the surface reaction SiH3CH3_ad → SiH2CH3_ad + H_ad on Si-terminated Mo3Si(110) in the presence of 17.0 coadsorbed O per nm² (1.35 nm² surface supercell) was studied in r2SCAN+rVV10//rev-vdW-DF2 (remark: the same calculation in rev-vdW-DF2 missed its lab check on clean surfaces' barriers; the surface itself rearranges; the layer rearranges into a lower form than its reference; it may split as it lands; the layer has a lower arrangement that the search missed; counts from the reactant's rearranged layer; the top may be too high, as its layer is in a higher form than the reactant's; the search may have missed a lower arrangement of the layer; may include a further rebuilding of the surface), where its energy barrier for the surface reaction from the adsorbed initial state equals 1.11 eV. Within optB88-vdW//rev-vdW-DF2, HCOOH(ads) → COOH(ads) + H(ads) on Ir(111) at a Cl precoverage of 7.8 nm⁻² (1.03 nm² surface supercell) (remark: the same calculation in rev-vdW-DF2 missed its lab check on clean surfaces' barriers; the layer rearranges into a higher form than its reference, and a lower one may exist; the search may have missed a lower arrangement of the layer) is found to have an energy barrier for the surface reaction from the adsorbed initial state of 0.64 eV, a reverse E_a relative to isolated adsorbed products of 0.90 eV and an apparent activation barrier, referenced to the gas-phase reactant of 0.28 eV. Within r2SCAN+rVV10//rev-vdW-DF2, decomposition of adsorbed CH3N(CH3)NH to adsorbed N(CH3)2 and adsorbed NH on Hf/N-terminated HfN(100) (remark: the same calculation in rev-vdW-DF2 missed its lab check) is found to have an energy barrier for the surface reaction from the adsorbed initial state of 0.76 eV. the reaction Cu(acac)2* → Cu(acac)* + acac* on Al-terminated θ-CuAl2(001) precovered with 1.1 acac per nm² (1.83 nm² cell, acac: acetylacetonate) was studied in r2SCAN+rVV10//rev-vdW-DF2 (remark: the same calculation in rev-vdW-DF2 missed its lab check on clean surfaces' barriers; it may split as it lands; the saddle has no imaginary mode on a rigid slab), where its energy barrier for the surface reaction from the adsorbed initial state equals 0.21 eV. CH3OH(ads) → CH3O(ads) + H(ads) on Rh(211) at a Cl precoverage of 5.6 nm⁻² (1.07 nm² surface supercell) was studied in RPBE//rev-vdW-DF2, where its energy barrier for the surface reaction from the adsorbed initial state equals 1.11 eV, its reverse E_a relative to isolated adsorbed products equals 0.71 eV and its TS energy shift, covered minus clean surface, gas-referenced equals 0.64 eV. Within optB88-vdW//rev-vdW-DF2, the reaction Ru(CH3)Cp(CO)2* → Ru(CH2)Cp(CO)2* + H* on Ru(0001) precovered with 7.5 CO per nm² (1.59 nm² surface supercell) (remark: the same calculation in rev-vdW-DF2 missed its lab check on clean surfaces' barriers) is found to have an energy barrier for the surface reaction from the adsorbed initial state of 0.51 eV, an apparent activation barrier, referenced to the gas-phase reactant of -1.72 eV and a TS energy shift, covered minus clean surface, gas-referenced of 0.53 eV. the reaction Me-amd* → CH3NC(CH3)NCH2* + H* on Ni/Si-terminated NiSi(010) (axes b < a < c) (Me-amd: N,N'-dimethylacetamidinate) was studied in optB88-vdW//rev-vdW-DF2 (remark: the same calculation in rev-vdW-DF2 missed its lab check; the barrier may be too low, as DFT didn't follow the whole path), where its energy barrier for the surface reaction from the adsorbed initial state equals 1.22 eV. the reaction Al(CH3CH(CH2)CH3)3* → Al(CH3CH(CH2)CH3)2* + CH3CH(CH2)CH3* on Al/Ni-terminated NiAl(110) precovered with 1.8 dmap per nm² (1.64 nm² cell, dmap: 1-dimethylamino-2-propoxide) was studied in RPBE//rev-vdW-DF2 (remark: the layer rearranges into a higher form than its reference, and a lower one may exist; the search may have missed a lower arrangement of the layer; the reactant is unbound in this method, so this means little), where its energy barrier for the surface reaction from the adsorbed initial state equals 2.26 eV. MoO2Cl2(ads) → MoOCl2(ads) + O(ads) on Mo(321) at a Cl precoverage of 7.2 nm⁻² (1.11 nm² surface supercell) was studied in rev-vdW-DF2 (remark: this method missed its lab check on clean surfaces' barriers; the layer rearranges into a higher form than its reference, and a lower one may exist), where its energy barrier for the surface reaction from the adsorbed initial state equals 0.50 eV, its apparent activation barrier, referenced to the gas-phase reactant equals -2.91 eV and its TS energy shift, covered minus clean surface, gas-referenced equals 2.98 eV. Within r2SCAN+rVV10//rev-vdW-DF2, Si2H6* → SiH3SiH2* + H* on the Si-terminated CoSi2(111) surface with 3.4 acac/nm² preadsorbed (1.49 nm² cell, acac: acetylacetonate) (remark: the same calculation in rev-vdW-DF2 missed its lab check on clean surfaces' barriers; the layer has a lower arrangement that the search missed; the surface itself rearranges; the layer rearranges into a higher form than its reference, and a lower one may exist; the top lies below the separated reactants or products) is found to have an energy barrier for the surface reaction from the adsorbed initial state of -0.14 eV and an apparent activation barrier, referenced to the gas-phase reactant of -0.40 eV. Al(CH3)2Cl(a) → Al(CH3)Cl(a) + CH3(a) on Al-terminated Al3Ta(110) with 3.6 adsorbed N(CH3)2 per nm² (1.4 nm² surface supercell) was studied in RPBE//rev-vdW-DF2 (remark: the layer rearranges into a higher form than its reference, and a lower one may exist; the reactant is unbound in this method, so this means little), where its energy barrier for the surface reaction from the adsorbed initial state equals 0.51 eV. the loss of one H atom from adsorbed RuH2 to the Al/Ru-terminated RuAl(110) surface, leaving RuH* and H* was studied in r2SCAN+rVV10//rev-vdW-DF2 (remark: the same calculation in rev-vdW-DF2 missed its lab check; the energy of spin polarization is rev-vdW-DF2's; the slab's lower magnetic state isn't used), where its energy barrier for the surface reaction from the adsorbed initial state equals 0.22 eV.